Calculated properties

Calculations on MnHfSr2O6 (space group P4/mmm, tetragonal) with MACE-MPA-0 (machine-learned potential) (remark: not the ground state) yield a volume of 13.0 Å^3/atom.
With DFT (PBE), we obtain for BaSrTi2O6 (BST50) (space group P4mm, tetragonal) (-1.2% axial strain in the [100] direction) (remark: without LO-TO splitting) a top zone-centre optical mode of 773 1/cm.